Simulation summary

In2TiCl6 (#12) by rVV10 → formation energy -1.47 eV per atom
Ni4MgSb (#12) by DFT-HSE06 → formation energy -0.13 eV per atom
ilmenite-type magnesium metastannate by BLYP → formation energy -2.17 eV per atom
Nb2TaRh (#123) by MS1 → formation energy -0.24 eV per atom